First-principles data

r²SCAN run on calcium silicon nitride (110) surface (I-42d), 3.7 Å slab finished: surface energy σ = 1.6 J/m^2
r²SCAN+rVV10 run on KNaLaNbO5 (100) surface (P4/nmm), 8.6 Å slab finished: surface energy σ = 1.1 J/m^2
GGA-PBEsol run on TiMnAl2 (110) surface (P4/mmm), 3.9 Å slab finished: calculated band gap = 0.0 eV
r²SCAN run on Ga7P4Sb3 (Cm) finished: lattice constant a = 7.039 Å, cell parameter along the b axis = 4.064 Å, lattice parameter c = 23.40 Å
r²SCAN run on Ga2AlP2As (P1), neutral P monovacancy (site 4 of 4), periodic cell with 24 atoms finished: average outward displacement of the defect's nearest neighbors = -0.116 Å, max. displacement of host atoms = 0.446 Å
mBEEF run on BaInGa2Ge (C2), (100) surface, 4.8 Å film (remark: doubtful) finished: density of states within about 0.2 eV of the Fermi energy = 0.861 states/eV per atom
r²SCAN run on CrIr3 (Pm-3m), substitutional As on the Cr site, site fraction 1/8 finished: density of states within about 0.4 eV of the Fermi energy = 0.684 states/eV per atom, spin polarisation near the Fermi level = 34.19 %, total spin moment ms of the cell = 9.374 Bohr magnetons, largest local magnetic moment (spin contribution) = 2.532 Bohr magnetons
GGA-PBEsol run on Co2Ni2Cu, (10-10)-oriented slab, slab thickness of about 8 Å, surface indexed in the ordered cell finished: work function φ = 4.5 eV
r²SCAN run on manganese fluorotitanate (R-3) finished: lattice constant a = 5.261 Å, lattice parameter c = 13.82 Å
r²SCAN run on Fe2Co5Si (Pbam) finished: density of states within about 0.4 eV of the Fermi energy = 0.600 states/eV per atom, spin polarisation near the Fermi level = -39.76 %, largest local magnetic moment (spin contribution) = 3.002 Bohr magnetons
GGA-PBEsol run on Mg6VZnO8 (P4/mmm), neutral O vacancy (next to 5 Mg and 1 V), 32-atom cell finished: density of states within about 0.4 eV of the Fermi energy = 0.062 states/eV per atom, spin polarisation near the Fermi level = 86.29 %, total spin moment ms of the cell = 5.998 Bohr magnetons, largest local magnetic moment (spin contribution) = 2.274 Bohr magnetons
r²SCAN+rVV10 run on NiAu4Ag (110) surface (P4/mmm), 8.1 Å slab finished: density of states within about 0.2 eV of the Fermi energy = 0.682 states/eV per atom
SevenNet-0 (machine-learned potential) run on SrMgGa4 (P6/mmm) finished: formation energy from the elements = -0.3 eV/atom
BEEF-vdW run on Ti2NbAl3 (P-3m1), (11-20) surface, 9.0 Å film finished: work function φ = 4.5 eV
LDA run on Cu3Ge (P63/mmc), neutral Ge vacancy, 24-atom cell, Cu-rich (remark: doubtful: it includes the strain energy of another functional's geometry) finished: E_form = 1.5 eV
PBEsol+DMFT run on In2AuCoSb2 (R-3m), (11-20) surface, 6.7 Å film finished: calculated band gap = 0.0 eV
GGA-PBEsol run on Fe2CrO5 (C2/c), neutral Fe monovacancy, periodic cell with 48 atoms finished: density of states within about 0.4 eV of the Fermi energy = 0.679 states/eV per atom, spin polarisation near the Fermi level = -0.60 %, total spin moment ms of the cell = 2.405 Bohr magnetons, largest local magnetic moment (spin contribution) = 1.969 Bohr magnetons
r²SCAN run on In4GaAlSb6 (C2), substitutional Si on the In site (site 2 of 4), site fraction 1/12 (remark: doubtful: a reported test of magnetic order or of stability may not show what is said of it) finished: energy of substitution = 1.1 eV
r²SCAN run on Sc5NiAg4 (110) surface (P4/mmm), 6.9 Å slab finished: density of states within about 0.2 eV of the Fermi energy = 0.934 states/eV per atom
GGA-PBEsol run on Cs2NbOCl5 (I4mm), Br substituting for Cl (site 1 of 2), 1 in 20 finished: calculated largest energy gap near the Fermi level = 1.847 eV, calculated electronic gap between occupied and empty levels = 1.847 eV
HSE06 run on Zr3Pt5 (P4/mmm), Y substituting for Zr (14-fold site), 1 in 12 (remark: doubtful) finished: energy of substitution = 0.2 eV
r²SCAN+D3(BJ)-ATM run on Y4N3 (R-3m), (11-20) surface, 6.9 Å film finished: calculated band gap = 0.0 eV
HSE03 run on NbNi2 (10-10) surface (P63/mmc), 4.1 Å slab finished: work function φ = 4.0 eV
PET-MAD-S 1.6+D3(BJ) (machine-learned potential) run on ZrSnSe4 (Cmc21), substitutional P on the Se site (site 4 of 4), site fraction 1/24 finished: energy of substitution = 1.1 eV